Simulation summary

harmonic transition-state theory on rev-vdW-DF2 gives the reaction SiHCl3* → SiCl3* + H* on Co/Si-terminated CoSi(100) precovered with 4.3 PF3 per nm² (1.17 nm² cell) (remark: this method missed its lab check on clean surfaces' barriers; an adsorbed state may be short-lived; may be too fast, as any rise to the separated fragments isn't counted) a log10 k_f(200 °C) in s⁻¹ of 10.6, a log10 k_f(300 °C) in s⁻¹ of 10.8 and a log10 k_f(400 °C) in s⁻¹ of 11.0.

harmonic transition-state theory on rev-vdW-DF2 gives the reaction Al(CH3)2Cl* → Al(CH3)Cl* + CH3* on Al-terminated RuAl(100) precovered with 1.9 dmbd per nm² (1.61 nm² cell, dmbd: 2,3-dimethylbutadiene) (remark: this method missed its lab check on clean surfaces' barriers; may be too fast, as any rise to the separated fragments isn't counted) a log10 k_f(200 °C) in s⁻¹ of 4.9, a log10 k_f(300 °C) in s⁻¹ of 6.3, a log10 k_f(400 °C) in s⁻¹ of 7.3 and a log10 of the reactive sticking probability at 300 °C, assuming no blocking by the layer of -0.2.